First-principles data

compound	space group	system	method	remark	result
LiMnI₃	C2/m, monoclinic	-	r²SCAN+U+rVV10	-	E_hull 57 meV per atom; mass density 4.13 g/cm^3; formation energy per atom including spin-orbit coupling -0.982 eV/atom
Sn3GeO8	Immm	Dy on Sn's site, site 2a at 0 0 0	r²SCAN with HSE06 band edges	further charges may be stable	0–0 transition energy for electron capture starting from charge state 0 1.95 eV; dFC (electron capture, initial charge state 0) 1.12 eV; mean phonon energy ħω for electron capture at q = 0 52 meV; lower bound on the HR factor for electron capture at charge 0 21.4; classical barrier for nonradiative electron capture in the 0 charge state 0.15 eV; photoluminescence peak energy for radiative recombination of a conduction-band electron with the defect in charge state 0 0.83 eV